DFT results

| compound | symmetry | functional | net spin moment [μB/atom] |
|---|---|---|---|
| kieserite-type NiSeO4·H2O | - | r²SCAN+U | 0.00 |
| Fe(BF4)F | C2/c, #15 | r²SCAN+U | 0.00 |
| BiPdTeO6 | P-31c | DFT-r2SCAN | 0.00 |
| Rb3NaRu2O8 | P-3m1 | DFT-r2SCAN | 0.00 |